Computed values

Task: estimate the r2SCAN meta-GGA result for B20 NiSi(001) surface (4.5 Å thin film).
Answer: work function Φ 4.79 eV
Measurements on NiSi (Pnma) find a work function of 4.82 eV.

Task: estimate the DFT-LDA result for CdPbTe2(11-20) surface in No. 166 (6.6 Å thin film).
Answer: work function Φ 4.81 eV